DFT results

- half-Heusler LiZnP: MACE-MPA-0 (machine-learned potential) longitudinal speed of sound in a polycrystal 5.995 km/s, transverse speed of sound in a polycrystal 3.505 km/s, elastic Debye temperature 460.3 K
- Sn2Si3C4Ge in Cm, +3% biaxial strain in the (001) plane: r²SCAN (remark: doubtful: the k-mesh, or the interpolation on it, may be too coarse) density of states within about 0.2 eV of the Fermi level 0.076 states/eV per atom
- SnO2 in P63/mmc: GGA-PBEsol formation energy -1.24 eV/atom; vs experiment: SnO2 (cassiterite, P42/mnm): formation enthalpy -580.8 kJ/mol (298 K)
- VSnS4 in P3m1: LDA largest spin moment on one atom 0.950 μB
- CGe2Si7 in R3m: PET-OMat-S (machine-learned potential) volume 18.9 Å³/atom
- Ba2HfNbO6 in P4/mmm, +6.75% shear strain between [001] and [110]: GGA-PBEsol mean distance to the nearest neighbour 2.206 Å, shortest distance from Nb to its first shell of neighbours 2.034 Å, longest distance from Nb to its first shell of neighbours 2.059 Å
- MnPt3O8 in C2/m, (001) plane strained biaxially by -0.75%: GGA-PBE lattice constant a 8.882 Å, lattice constant b 6.181 Å, lattice constant c 4.645 Å, density 10.01 g/cm³, mean distance to the nearest neighbour 1.958 Å, shortest distance from Pt to its first shell of neighbours 2.007 Å
- Sr2ZrNbO6 in P4/mmm: GGA-PBE (remark: doubtful: it includes the strain energy of another functional's geometry) formation energy -3.01 eV/atom